Simulation summary

* hydroxylated (101) face of α-cristobalite (SiO2) bearing 4.9 Q³ silanols per nm², etch step (*O)3SiF + HF(g) + MeOH(g) → (*O)2SiF2 + *OH + CH3OH(g) (HF breaking the Si-O back bond, with MeOH as the proton's relay), 1.63 nm² cell: HSE06-D3(BJ)//r2SCAN+rVV10 (remark: not checked against measurements) coadsorption energy E_coads of both reactant molecules (negative = bound) -1.43 eV, reaction energy ΔEr (free reactants → free products) 0.24 eV, ΔE_rxn (separated reactants → separated products, best site found) -0.32 eV, relative energy of the adsorbed product state (separated reactants = 0) -0.36 eV